DFT results

Task: estimate the HSE06 result for a (110) film of Zr5NO2 (about 10 Å thick (on the ordered crystal's own axes), with S for the outermost O).
Answer: calculated band gap 0.00 eV

Task: estimate the LDA result for the (110) surface of nickel tin antimonide Ni₃Sn₂Sb (Cmcm) (slab thickness = 11.8 Å).
Answer: work function φ 4.73 eV

Task: estimate the r²SCAN+rVV10 result for a 2D sheet of TaNaOCl₄ (C2/m) (1 layer thick).
Answer: formation energy from the elements -2.03 eV atom⁻¹

Task: estimate the r²SCAN+rVV10 result for SnGeSTe (Pm).
Answer: unit-cell edge length a 4.682 Å, b 4.028 Å, c 11.24 Å, mass density 5.497 g cm⁻³, avg. NN distance r_NN 2.633 Å and average S nearest-neighbor distance 2.449 Å